First-principles data

formula  symmetry  method  result
HfZr3N2  P-3m1  r2SCAN  Hf 5d electron count per atom (filled states) 2.6; mean energy of the filled hafnium 5d states measured from the Fermi level -2.18 eV; Zr 4d electron count per atom (filled states) 2.7; mean energy of the filled zirconium 4d states measured from the Fermi level -2.07 eV; N 2p electron count per atom (filled states) 4.1; mean energy of the filled nitrogen 2p states measured from the Fermi level -5.01 eV
Sr2LaMg9  R-3m  r2SCAN  La 5d electron count per atom (filled states) 2.8; mean energy of the filled lanthanum 5d states measured from the Fermi level -1.15 eV; La 4f electron count per atom (filled states) 0.1; mean energy of the filled lanthanum 4f states measured from the Fermi level -0.71 eV
Y2Rh3Ge5  Ibam  r2SCAN  Ge 4p electron count per atom (filled states) 2.7; mean energy of the filled germanium 4p states measured from the Fermi level -3.69 eV
BaYIn2  P4/mmm  r2SCAN  In 5p electron count per atom (filled states) 2.5; mean energy of the filled indium 5p states measured from the Fermi level -1.69 eV
LaNbO4  P2/c  r2SCAN  La 5d electron count per atom (filled states) 1.1; DOS-weighted average of E − E_VBM over occupied La 5d states -2.66 eV; La 4f electron count per atom (filled states) 0.2; DOS-weighted average of E − E_VBM over occupied La 4f states -1.67 eV; Nb 4d electron count per atom (filled states) 2.5; DOS-weighted average of E − E_VBM over occupied Nb 4d states -3.31 eV
La6As2Te3S  C2/m  r2SCAN+rVV10  La 5d electron count per atom (filled states) 2.1; La 4f electron count per atom (filled states) 0.2; mean energy of the filled lanthanum 4f states measured from the Fermi level -2.26 eV; As 4s electron count per atom (filled states) 1.5; mean energy of the filled arsenic 4s states measured from the Fermi level -10.62 eV; As 4p electron count per atom (filled states) 3.7
TaMo2Te2Se4  P3m1  r2SCAN+rVV10  Ta 5d electron count per atom (filled states) 4.2; mean energy of the filled tantalum 5d states measured from the Fermi level -2.34 eV; Mo 4d electron count per atom (filled states) 5.2; mean energy of the filled molybdenum 4d states measured from the Fermi level -3.35 eV; Te 5s electron count per atom (filled states) 1.8; mean energy of the filled tellurium 5s states measured from the Fermi level -11.36 eV
NH4Sc(NH3)F4  C2  r2SCAN+rVV10  Sc 3d electron count per atom (filled states) 1.0; DOS-weighted average of E − E_VBM over occupied Sc 3d states -2.56 eV; N 2p electron count per atom (filled states) 4.3; DOS-weighted average of E − E_VBM over occupied N 2p states -4.82 eV; H 1s electron count per atom (filled states) 0.4; DOS-weighted average of E − E_VBM over occupied H 1s states -5.75 eV
Sr2SmCu2NbO8  I4/mcm  r2SCAN+U  O 2p electron count per atom (filled states) 5.1; DOS-weighted average of E − E_VBM over occupied O 2p states -2.78 eV
Nb15MoO40F  C2  r2SCAN  F 2p electron count per atom (filled states) 5.5; DOS-weighted average of E − E_VBM over occupied F 2p states -6.46 eV
La4Pd7Au  P-1  r2SCAN  Au 5d electron count per atom (filled states) 9.6; mean energy of the filled gold 5d states measured from the Fermi level -5.11 eV
SrNiZrS3  Cmcm  r2SCAN  Ni 3d electron count per atom (filled states) 8.9; mean energy of the filled nickel 3d states measured from the Fermi level -1.69 eV; Zr 4d electron count per atom (filled states) 2.9; S 3p electron count per atom (filled states) 4.9; mean energy of the filled sulfur 3p states measured from the Fermi level -4.66 eV
PrFeGe2O7  P2_1/c  r2SCAN+U  Ge 4p electron count per atom (filled states) 1.0; DOS-weighted average of E − E_VBM over occupied Ge 4p states -4.04 eV; O 2p electron count per atom (filled states) 5.0; DOS-weighted average of E − E_VBM over occupied O 2p states -2.41 eV
La2Rh4PdAs3  P-4m2  r2SCAN  Pd 4d electron count per atom (filled states) 9.3; mean energy of the filled palladium 4d states measured from the Fermi level -2.88 eV; As 4s electron count per atom (filled states) 1.5; mean energy of the filled arsenic 4s states measured from the Fermi level -11.92 eV; As 4p electron count per atom (filled states) 3.5; mean energy of the filled arsenic 4p states measured from the Fermi level -4.31 eV
BaBiO(BO3)  C2/m  r2SCAN  Ba 5p electron count per atom (filled states) 5.9; DOS-weighted average of E − E_VBM over occupied Ba 5p states -10.46 eV; Bi 6s electron count per atom (filled states) 1.7; DOS-weighted average of E − E_VBM over occupied Bi 6s states -8.06 eV; Bi 6p electron count per atom (filled states) 1.5; DOS-weighted average of E − E_VBM over occupied Bi 6p states -2.80 eV
Ba13Sn8Si6P22  I-42m  r2SCAN+rVV10  P 3p electron count per atom (filled states) 4.2; DOS-weighted average of E − E_VBM over occupied P 3p states -2.33 eV
Sc4Au5In  P4/mmm  r2SCAN  Sc 3d electron count per atom (filled states) 1.9; mean energy of the filled scandium 3d states measured from the Fermi level -2.57 eV; Au 5d electron count per atom (filled states) 9.6; mean energy of the filled gold 5d states measured from the Fermi level -5.18 eV; In 5s electron count per atom (filled states) 1.4; mean energy of the filled indium 5s states measured from the Fermi level -5.41 eV
Sr2PuVO6  P21/c  r2SCAN+U  Pu 6d electron count per atom (filled states) 1.5; DOS-weighted average of E − E_VBM over occupied Pu 6d states -4.04 eV; Pu 5f electron count per atom (filled states) 4.9; DOS-weighted average of E − E_VBM over occupied Pu 5f states -1.56 eV; V 3d electron count per atom (filled states) 2.9; DOS-weighted average of E − E_VBM over occupied V 3d states -3.46 eV
Cu7Al  Fm-3m  r2SCAN  Cu 3d electron count per atom (filled states) 9.8; mean energy of the filled copper 3d states measured from the Fermi level -3.22 eV; Al 3p electron count per atom (filled states) 2.9; mean energy of the filled aluminum 3p states measured from the Fermi level -4.17 eV
PdAuBi  Cmcm  r2SCAN  Bi 6p electron count per atom (filled states) 3.0; mean energy of the filled bismuth 6p states measured from the Fermi level -3.39 eV
YAg3F7  Cm  r2SCAN  Ag 4d electron count per atom (filled states) 9.7; mean energy of the filled silver 4d states measured from the Fermi level -1.65 eV; Y 4d electron count per atom (filled states) 1.0; mean energy of the filled yttrium 4d states measured from the Fermi level -4.58 eV; F 2p electron count per atom (filled states) 5.6; mean energy of the filled fluorine 2p states measured from the Fermi level -3.93 eV
La4Rh2Cu  Cm  r2SCAN  Cu 3d electron count per atom (filled states) 9.7; mean energy of the filled copper 3d states measured from the Fermi level -3.26 eV
MnMoN2  P63/mmc  r2SCAN  Mn 3d electron count per atom (filled states) 5.3; DOS-weighted average of E − E_VBM over occupied Mn 3d states -3.19 eV; Mo 4d electron count per atom (filled states) 4.3; DOS-weighted average of E − E_VBM over occupied Mo 4d states -4.23 eV; N 2p electron count per atom (filled states) 4.2; DOS-weighted average of E − E_VBM over occupied N 2p states -5.25 eV
sillenite Bi12TiO20  -  r2SCAN  Bi 6s electron count per atom (filled states) 1.7; DOS-weighted average of E − E_VBM over occupied Bi 6s states -8.13 eV; Bi 6p electron count per atom (filled states) 1.4; DOS-weighted average of E − E_VBM over occupied Bi 6p states -3.36 eV; Ti 3d electron count per atom (filled states) 2.1; DOS-weighted average of E − E_VBM over occupied Ti 3d states -2.53 eV